1. orthorhombic ZrPdCu2 (Pmmn): DFT-r2SCAN shear modulus 42.3 GPa, Young's modulus 116 GPa, Poisson ratio 0.37, density 9.05 g/cm³, hydrostatic bulk modulus 153 GPa, universal anisotropy index 1.5